First-principles data

Crystal; Space group; System; Functional; Remark; Result
wurtzite AlN; -; Al monovacancy, most stable configuration of each charge state; DD-r²SCAN; not checked against measurements; "lowest principal value of the defect elastic dipole, q = -2, Fermi energy at the valence-band maximum (expansion positive) -5.8 eV; elastic dipole tensor, middle principal component, q = -2, EF at VBM, positive if the defect expands the lattice 14.5 eV; most positive principal value of the elastic dipole tensor for charge state -2, Fermi level pinned at the VBM (positive for an expansive defect) 17.3 eV"
cluster of 3 Au atoms on the clean (100) surface of distorted cubic TaN; -; energetically best mounded or standing shape; PBEsol; a soft, vacancy-free slab, unlike the real crystal; "min. d(Au–Au), intracluster 2.63 Å; minimum distance to surface Ta atoms 2.58 Å; cluster net charge from Bader analysis -1.11 e; cluster net spin magnetic moment from Hirshfeld analysis 0.0 μ_B; cluster adhesion energy referenced to the unrelaxed gas-phase cluster in its supported shape (positive means bound) 4.83 eV"
1T-HfS₂; P3̄m1; Sc at the Hf position; r²SCAN+rVV10 with HSE06 band edges + a hydrogenic model with r²SCAN's band mass; "less sure for a partly filled d or f shell; this method missed its lab check"; "acceptor ionization energy (−1/0) 0.03 eV; (−1/0) acceptor level below the conduction band 1.82 eV"
pyridine adsorbed on α-cristobalite SiO2(101) with 2.4 OSiMe3 and 2.4 OH per nm²; -; molecular adsorption, coverage 0.61 nm⁻²; r²SCAN+rVV10; "not checked against measurements; one of several forms of this termination"; binding energy to the surface (negative if bound) -0.79 eV
elementary step NH₃* → NH₂* + H* on the Si-terminated (210) surface of TiSi (cell with b < c < a); -; -; rev-vdW-DF2; this method missed its lab check; "energy barrier for the surface reaction from the adsorbed initial state 1.28 eV; transition-state level on the energy profile, with the gas-phase reactant as zero 0.08 eV"
diamond-cubic Ge; -; interstitial Zn atom, most stable configuration of each charge state; r2SCAN; -; "relaxation volume at charge +1, Fermi level at the top of the valence band 17.8 Å^3; relaxation volume at charge +1, Fermi level at the bottom of the conduction band 25.2 Å^3; gradient of formation energy against tensile biaxial strain, (001) plane, charge +1, p-type limit (EF at VBM) -104 meV/%; linear coefficient of E_f(ε) for uniaxial stress in the [110] direction, ε > 0 in tension, charge state +1, εF at the VBM -51 meV/%"
the Σ3 (10-10) twin boundary in corundum Al2O3; -; -; HSE06; not checked against measurements; grain boundary formation energy 0.280 J m⁻²
2H-WSe2 (P63/mmc) with N on 1.56% of the Se sites (5.0×10²⁰ cm⁻³); -; bulk layered crystal, periodic array of neutral dopants, at the undoped r2SCAN+rVV10 lattice, no spin-orbit coupling; LAK on r²SCAN+rVV10 geometries; "not checked against measurements; its carriers are neither clearly free nor bound; the valence band edge is ill-defined"; "calculated ⟨E⟩ − Ev of the minority-spin impurity band in the bandgap 0.15 eV; calculated minority-spin in-gap impurity band minimum (energy above the VBM) 0.09 eV; calculated upper limit of the minority-spin band of impurity gap states above the valence-band maximum (VBM) 0.25 eV; filling fraction of the minority-spin dopant-induced band in the bandgap 6 %; N-projected weight of the in-gap impurity band (minority spin) 12 %; weight on the first coordination shell of N of the minority-spin impurity band (IB) within the bandgap 14 %"
w-GaN with a 180° domain wall on (314̄0); -; kinked IDB*, kink spacing 3½ cells, migrating by kink motion, -4% biaxial strain perpendicular to the polar axis; LDA on r²SCAN+rVV10 geometries; not checked against measurements; "domain wall energy per unit area 487.1 mJ/m²; Peierls energy barrier for one-step translation of the whole domain wall 225.4 mJ/m²"
monoclinic (P21/c) Hf0.5Zr0.5O2 with Ge on 6.25% of the cation sites; -; clamped to the polar phase's (001) plane at 0% biaxial strain, in its own lowest orientation, one quasi-random Hf15Zr15Ge2O64 cell; r²SCAN+rVV10; -; "effective coordination number of O 3.3; average bond length of O 2.117 Å"
atomic I adsorbed on Si/Ti-terminated C54-TiSi2(131) (axes a < b < c); -; -; rev-vdW-DF2; -; shortest interfacial I–Ti bond, adsorbate I to surface Ti 2.61 Å
the aqueous cleavage of the Ge-O bond of GeCl3-OGeH3 (a cluster model of GeO2) by HF with H3O⁺; -; 3 further explicit waters, etchant at 1 mol/L, its parts already together, associative path; ωB97M-V/C-PCM//B3LYP-D4; this method missed its lab check; "ΔG(separated reactants → TS4) at 25 °C (H transfer with Ge–O bond breaking) 47.3 kJ/mol; Gibbs free energy of the product complex relative to the separated reactants at 25 °C 49.1 kJ/mol"
TiCl4 adsorbed on bare Ru(10-10); -; coverage 1.09 per nm², intact; rev-vdW-DF2; the same calculation in r2SCAN+rVV10 missed its lab check; binding energy to the surface (negative if bound) -4.21 eV
monoclinic ZrO₂; P2₁/c; La at the Zr position, charge +1, spin 1, about C1 symmetry, nucleus: Zr with 7 O at 2.03 to 2.45 Å, 2.06 Å from the atom with the most spin; r²SCAN on HSE06 geometries; a lower, rearranged state exists; "quadrupolar coupling constant of ⁹¹Zr 28.8 MHz; net unpaired spin inside the atomic Voronoi polyhedron -0.014 electrons"
HfZrO4; Pc; Fe migration by the interstitial mechanism, an ordered alloy, path: the lowest for long-range travel along one line, charge 0; HSE06; not checked against measurements; barrier height for migration 1.75 eV
hydroxylated (010) face of beta-Ga₂O₃, originally bearing 5.8 terminal and 5.8 bridging OH per square nanometer, of which 11.6 per square nanometer are replaced by chlorine; -; reaction OH(surface) + 1/2 Cl2(g) → Cl(surface) + 1/2 O2(g) + 1/2 H2(g), 1.37 nm² slab cell; r²SCAN+rVV10; "not checked against measurements; a rebuilt layer, which a real surface needn't reach"; average ΔE of reaction over the coverage range from zero to the present coverage 1.52 eV
bare NiSi (010) substrate (Pnma axes, b < a, c); -; Cl atom (bonded to Si, and to Si of the surface) of intact adsorbed SiMeCl3, areal coverage of 0.89 per square nanometer; PBEsol ΔSCF on r²SCAN+rVV10 geometries; "not checked against measurements; the thin slab distorts; the surface is metastable, as it has a lower form; at best metastable, as a reacted form is lower"; core-level Cl 2p3/2 binding-energy shift (relative to Cl bonded to Si in gaseous SiMeCl3, after adding the adsorbate-free surface's work function) -1.82 eV
H_O (one H on an O site) in amorphous In-Ga-Zn oxide with In:Ga:Zn = 2:1:2; -; Ga–H–Ga bridge in charge state -1, bonds of 1.71 and 1.87 Å, min. H···O separation 2.45 Å; r2SCAN; "a learned potential made the glass; this method's wavenumbers just missed their lab check"; "highest hydrogen mode frequency, harmonic 1473 cm-1; Bader atomic charge of H -0.49 e"
beta-Si3N4; P63/m; C on Si's site next to O on N's site, charge -1, on the N site with 3 Si at 1.73 to 1.74 Å, atom: O with 2 Si at 1.63 to 1.64 Å, part of the defect; r²SCAN ΔSCF; such values missed their lab check; "O 1s XPS chemical shift vs. O on the N site (q = +1) -2.53 eV; initial-state term of ΔEB(O 1s) (reference: O on the N site, defect charge +1) -2.91 eV; final-state contribution to the O 1s core-level shift relative to O on the N site in charge state +1 0.38 eV"
an isolated pair of neutral Li and Mg atoms; -; lowest electronic state found, positive if the Mg end is positive; scalar-relativistic r²SCAN; -; "permanent dipole moment (PDM) at R = 2 Å -1.70 D; permanent dipole moment (PDM) at R = 2.2 Å -0.94 D; permanent dipole moment (PDM) at R = 2.4 Å -1.19 D; permanent dipole moment (PDM) at R = 2.6 Å -1.32 D"
bare Mo(110); -; butanethiol adsorbed, 1.12 nm² cell; transition-state theory on r²SCAN+rVV10; -; "activation energy of non-dissociative desorption at 250 °C (Arrhenius) 1.98 eV; log10 of the pre-exponential factor for molecular desorption in s⁻¹ at 250 °C 18.1; log10 of the rate constant for non-dissociative desorption in s⁻¹ at 150 °C -5.5; log10 of the rate constant for non-dissociative desorption in s⁻¹ at 250 °C -0.9; log10 of the rate constant for non-dissociative desorption in s⁻¹ at 350 °C 2.1; log10 of the rate constant for non-dissociative desorption in s⁻¹ at 450 °C 4.3"
non-crystalline In–Ga–Zn oxide with [In]:[Ga]:[Zn] = 2:1:1; -; "In atom (bonded to 5 O; 3.90 Å from the defect) at an O vacancy holding one H (charge -1; as H on metal; the missing O was bonded to 1 In and 2 Ga; nearest metals Ga at 1.8 Å, In at 2.1 Å, Ga at 2.7 Å, In at 3.2 Å and Zn at 3.3 Å)"; r2SCAN; "such values missed their lab check, which had only other elements; a learned potential made the glass; it may ionize in a larger cell; metals trap two of the electrons, and in HSE06 such forms are almost never as stable as charge +1; includes a lasting rearrangement of the glass"; "¹¹⁵In NQCC (C_Q) -260 MHz; quadrupolar asymmetry 0.70"
the gas-phase ion-pair formation e⁻ + WF5(NEtMe) → WF5⁻ + NEtMe⁺ (rearranged) + e⁻; -; -; ωB97M-V//ωB97X-D3(BJ); not checked against measurements; 0 K thermochemical threshold energy 5.79 eV
adsorbed CCCCC on Rh(111); -; -; rev-vdW-DF2; -; "total net Bader charge summed over the adsorbate atoms -0.93 e; adsorption-induced work function change at a coverage of one adsorbate per 1.01 nm² -0.15 eV; top harmonic vibrational frequency of the adsorbed species 1646 cm-1"